1. tetragonal YNi4Cu8 in I4/mmm: r2SCAN meta-GGA mean Bader basin volume V_Bader of Y 14.1 Å³, mean Bader basin volume V_Bader of Ni 12.0 Å³, mean Bader basin volume V_Bader of Cu 12.5 Å³